Simulation summary

[r2SCAN+rVV10] La4ThSbTe4 (I4/m, #87): bulk modulus = 65 GPa